Computed values

Crystal	Symmetry	System	lab value	Method	Remark	Formation energy per atom [eV/atom]
monoclinic SnGeS2Se2	Pm	-	-	SevenNet-0 (machine-learned potential)	doubtful: it includes the strain energy of another functional's geometry	-0.26
monoclinic Ni5Pt	C2/m	-	-	SevenNet-l3i5 (machine-learned potential)	-	0.00
RuIrCo3	Cm	-	-	DFT (PBEsol)	-	0.09
Sb2Se3	Pnma	-	formation enthalpy = -128.7 kJ/mol (298.15 K, weighted average of two determinations, calorimetry)	SevenNet-l3i5+D3(BJ) (machine-learned potential)	-	-0.28
spinel MgY2S4	-	-	-	DFT (PBEsol)	-	-1.94
LiCo2GaO4	C2/m	-	-	r2SCAN+rVV10	-	-1.29
monoclinic FePTe3	C2/m	-	-	rVV10	-	0.04
monoclinic Na3PS2Se2	P21	-	-	PET-OMAD-S (machine-learned potential)	-	-0.82
monoclinic IrRu3O8	P2/m	-	-	MS2	doubtful: it includes the strain energy of another functional's geometry	-1.13
monoclinic Au3AgAs4O12	C2	-	-	r2SCAN+D3(BJ)-ATM	doubtful: it includes the strain energy of another functional's geometry	-0.75
WPBr	R3m	-	-	DFT-LDA	doubtful: it includes the strain energy of another functional's geometry	-0.28
rhombohedral Bi2CuKO6	R32	-	-	DFT (PBE)	-	-0.81
trigonal LuLaO3	P3m1	-	-	MACE-MPA-0+D3(BJ) (machine-learned potential)	-	-3.71
monoclinic Sn4S7Se	Cm	-	-	PBE+D3	doubtful: it includes the strain energy of another functional's geometry	-0.40
trigonal Be2CaCS	P3m1	-	-	WC	doubtful: it includes the strain energy of another functional's geometry	-0.61
InAgRb2Cl6 double perovskite	Fm-3m	-	-	r2SCAN meta-GGA	doubtful: it includes the strain energy of another functional's geometry	-1.63
Ru2IrNi2Al5	P4mm	-	-	DFT (PBEsol)	-	-0.71
rhombohedral Zn2SSe	R3m	-	-	DFT (PBEsol)	-	-0.74
tetragonal Ga2BaLi2	I4/mmm	-	-	WC	doubtful: it includes the strain energy of another functional's geometry	-0.35
monoclinic HfSi3O8	C2	-	-	MACE-MPA-0 (machine-learned potential)	-	-3.08
tetragonal CoPtFeMn	P4mm	-	-	DFT (PBE)	-	-0.16
hexagonal GaInSe2	P63mc	free-standing 2D crystal, 1-layer slab	-	DFT-LDA	-	-0.46
monoclinic BiSbSeTe2	C2/m	-	-	DFT-LDA	doubtful: it includes the strain energy of another functional's geometry	-0.25
orthorhombic VTi2C3	Immm	-	-	DFT (PBEsol)	-	-0.79
rhombohedral AlNi	R-3m	-	AlNi (Pm-3m): formation enthalpy = -117 kJ/mol	DFT-LDA	doubtful: it includes the strain energy of another functional's geometry	-0.40
orthorhombic BiCa12P2Sb3O3	Fmm2	-	-	r2SCAN meta-GGA	doubtful: it includes the strain energy of another functional's geometry	-1.84
monoclinic Co5Ge2Si3	C2/m	-	-	DFT (PBEsol)	-	-0.35
TiNbSi4	F222	-	-	DFT (PBE)	doubtful: it includes the strain energy of another functional's geometry	-0.55
monoclinic ZrHfGe2O8	Pm	-	-	DFT (PBE)	-	-2.42
monoclinic BiSbS3	Cm	free-standing 2D crystal, 1-layer slab	-	PBE+D3(BJ)	-	-0.35
tetragonal AgAl3Co8Ta4	I4/mmm	-	-	PET-OMat-S (machine-learned potential)	-	-0.24
antifluorite PtK2Cl6	Fm-3m	-	formation enthalpy = -1259 kJ/mol (298 K)	MACE-MPA-0 (machine-learned potential)	-	-1.34